Calculations on AlB<sub>3</sub>P<sub>4</sub> (P-43m) with DFT (PBE) (remark: doubtful: it includes the strain energy of another functional's geometry) yield an energy of mixing from BP and AlP in the F-43m structure of 257.1 meV/atom.